Task: estimate the PBE+D3(BJ) result for ordered W0.5Mo0.5Te2 (space group Cm) (remark: doubtful).
Answer: mean electron effective mass 0.45 m_e

Q: What does PBE+D3(BJ) give for ZrSn2S6 (space group C2/m)?
A: The mean electron effective mass is 0.66 m_e.

Task: estimate the PBEsol result for Rb2K2AlGa3H16 (space group Fmmm).
Answer: mean electron effective mass 0.57 m_e

Q: What does r2SCAN give for Sn2SiGe7C10 (space group C2)?
A: The mean electron effective mass is 0.33 m_e.

Q: What does r2SCAN give for NaLiH4O2Cl2 (space group Cmcm)?
A: The mean electron effective mass is 0.47 m_e.

Task: estimate the revPBE+D3(BJ) result for a 2D form of ordered In0.75Ga0.25Se (space group Pm) (number of layers: 1).
Answer: mean electron effective mass 0.18 m_e

Task: estimate the PBE result for HfSi2N4 (space group Pm).
Answer: mean electron effective mass 0.60 m_e

Q: What does GLLB-SC give for HfSnGeSi3N8 (space group Pm)?
A: The mean electron effective mass is 0.40 m_e.

Task: estimate the rev-vdW-DF2 result for a 2D form of rhombohedral GeSe (number of layers: 1).
Answer: mean electron effective mass 0.32 m_e

Task: estimate the PBE+D3(BJ) result for ordered GaTe0.25Se0.75 (space group Cm).
Answer: mean electron effective mass 0.11 m_e

Q: What does PBE give for HgTeWO6 (space group P-421m)?
A: The mean electron effective mass is 0.87 m_e.

Q: What does PBE give for MgMnRh4O8 (space group F-43m)?
A: The mean electron effective mass is 0.61 m_e.

Q: What does r2SCAN+D3(BJ) give for a 2D form of HfPtS2Se2 (space group Pm) (2-layer-thick film)?
A: The mean electron effective mass is 0.44 m_e.

Q: What does r2SCAN give for In2Ga2PSbAs2 (space group C2) (remark: doubtful: the gap is so narrow that the bands may be inverted)?
A: The mean electron effective mass is 0.02 m_e.

Q: What does LDA give for ordered Si1.5Ge0.5C (space group C2221) (remark: doubtful: the gap is so narrow that the bands may be inverted)?
A: The mean electron effective mass is 0.23 m_e.

Q: What does r2SCAN give for Cd3Hg2S4Se (space group R3m)?
A: The mean electron effective mass is 0.06 m_e.

Q: What does r2SCAN+rVV10 give for AlInS3 (space group R3c)?
A: The mean electron effective mass is 0.17 m_e.

Task: estimate the r2SCAN+rVV10 result for SnBiSbTe4 (space group R3m).
Answer: mean electron effective mass 0.15 m_e

Q: What does PBE give for MgCdCr4Se8 (space group F-43m) (remark: doubtful)?
A: The mean electron effective mass is 0.48 m_e.

Q: What does WC give for HfZrSiO6 (space group P1)?
A: The mean electron effective mass is 0.63 m_e.

Q: What does PBE give for Zn6SeS2Te3 (space group P31m)?
A: The mean electron effective mass is 0.10 m_e.

Task: estimate the mBJ result for Sc2InAlN4 (space group Pmm2).
Answer: mean electron effective mass 0.69 m_e

Q: What does PBE+D3 give for InGa5As2P4 (space group P1)?
A: The mean electron effective mass is 0.11 m_e.

Q: What does PBE give for Al3Sc4N7 (space group C2/m) (remark: doubtful)?
A: The mean electron effective mass is 0.35 m_e.